Computed values

IrCu3 (Pm-3m, cubic) was studied in PBEsol, where its energy of mixing from Ir and Cu in the Fm-3m structure equals 128.2 meV/atom, its Poisson's ratio (Hill average) equals 0.363, its longitudinal speed of sound in a polycrystal equals 4.816 km/s, its transverse speed of sound in a polycrystal equals 2.233 km/s and its elastic Debye temperature equals 325.9 K.